DFT results

- tetragonal Ag2CdSnTe4 (I-42m, No. 121): r²SCAN r2SCAN high-frequency relative permittivity 12.32
- orthorhombic Ga3Ir4Th2 (Cmce, No. 64): r²SCAN r2SCAN resistivity of a square wire of width 8 nm at 300 K 93.0 uOhm cm
- monoclinic As3CaSrZn2(111) surface (C2/m, No. 12): r²SCAN specific surface energy 0.60 J/m²
- monoclinic As2BaS4 (Cc, No. 9): HSEsol calculated band-gap energy 2.77 eV
- rhombohedral Mo3Te4 (R-3, No. 148): r²SCAN equilibrium crystal shape (ECS) elongation 1, Wulff shape flatness 1.06, average surface energy of the equilibrium crystal shape 0.28 J/m², energy of formation of a 5 nm nanocrystal -0.235 eV atom⁻¹
- orthorhombic Cu2GeTe3 (Imm2, No. 44): r²SCAN calculated band-gap energy 0.00 eV
- tetragonal ordered CdTe0.25Se0.75 (I-42m, No. 121): DD-RSH-CAM with spin-orbit coupling offset of the lowest direct gap above the band gap calculated with DD-RSH-CAM 0.00 eV
- tetragonal Fe2B (I4/mcm), (211) surface: r²SCAN WF 4.71 eV; vs experiment: Fe2B (I4/mcm): work function 3.3 eV
- monoclinic N5Sc4Ta (C2/m, No. 12): r²SCAN magnetic moment 0.00 μB per atom
- monoclinic As3Ga5Te3(001) surface (Cm, No. 8): r²SCAN specific surface energy 0.61 J/m²
- triclinic InLi3Nb8O22 (P1, No. 1): r²SCANh calculated band-gap energy 1.87 eV
- NbSiSb (P4/nmm), (001) surface: PBEsol WF 4.73 eV
- Y6Al2N (Fm-3m), (311) surface: r²SCAN+rVV10 specific surface energy 1.40 J/m²
- Mg5CdS6 (C2/m), Cd vacancy: r²SCAN, against HSE06's band edges donor transition level below the conduction band minimum 2.44 eV, acceptor level position above E_v 0.63 eV
- tetragonal Fe47Ge16Zn (I4/mmm, No. 139): r²SCAN calculated band-gap energy 0.00 eV
- tetragonal NiP4Si3(001) surface (I-42m, No. 121): the study of adsorption in HSE06+D4 (starting from r²SCAN's structures) energy of adsorption of CO from the D4-corrected HSE06 hybrid functional -1.23 eV